Calculated properties

According to MACE-MPA-0 (machine-learned potential), the (110) surface of Ru2Pt2NiAl5 in P4mm (8.7 Å film) has a specific surface energy of 1.6 J m-2.